First-principles data

formula	space group	system	functional	remark	substitution energy E$_{sub}$ [eV]
NbWS$_2$Se$_2$	No. 156	Sb replacing Nb, 1 in every 4 substituted	PET-OMat-S (machine-learned potential)	doubtful: it includes the strain energy of another functional's geometry	4.4
alpha-SnO	P4/nmm	Al substituting for Sn, under -0.75% of biaxial strain in the (001) plane, 1 in 16	r²SCAN	doubtful: it includes the strain energy of another functional's geometry	-1.3
GeBi$_2$S$_2$Te$_2$	-	Se replacing S (6-fold site) in a sheet, 1 in every 8 substituted	GGA-PBE	doubtful: it includes the strain energy of another functional's geometry	0.0
VZrTiN3	P3m1	P substituting for N (next to 3 Ti and 3 V), 1 in 12	GGA-PBEsol	-	2.4